crystal & symmetry & functional & lead of parallel spins over the best other order [meV per magnetic atom] \\
\hline
K2MnI6 & P21/c & r2SCAN+U+rVV10 & 20 \\
Mn2VO5 & C2/c & r2SCAN+U & -12 \\